| formula | symmetry | theory | result |
|---|---|---|---|
| C6H4BaN2O5 | P-1 | r2SCAN+rVV10 | valence-band separation Ev1 − Ev2 0.04 eV |
| AsBi3Te3 | P21/m | r2SCAN+rVV10 | electron effective mass m* 0.17 m₀ |
| AuPdV | I4mm | r2SCAN | closest V–Pd contact distance 2.69 Å; closest V–Au contact distance 2.79 Å |
| Ru3Ta4V | P4/mmm | r2SCAN | average volume per atom 15.6 Å^3/atom |
| C8H15N5O8 | P-1 | r2SCAN+rVV10 shifted to the HSE06 gap | zero-frequency electronic refractive index 1.63; ion-clamped dielectric constant 2.67; refractive index at 589 nm 1.65; Δn (long-wavelength limit) 0.267; birefringence at a wavelength of 589 nm 0.283; Abbe coefficient 46 |
| CuRh2Zn6 | C2/m | r2SCAN | free-carrier plasma energy without interband screening 5.71 eV; minimum unscreened ħω_p over polarizations 4.89 eV; lowest plasmon excitation energy 14.64 eV; quasi-static Q_LSPR (−ε1/ε2) at 633 nm 0.30; opaque-surface solar absorptance α_sol 35 %; daylight transmittance of a 10 nm film 27 % |
| Ca2InO6Pd | P21/c | r2SCAN | D(EF) 0.47 per eV per atom |
| BiSe5Sn4 | I4 | r2SCAN+rVV10 | lightness (L*) 83; a* coordinate in CIELAB color space -2; b* coordinate in CIELAB colour space -1; colour coordinate C* (CIELAB) 2 |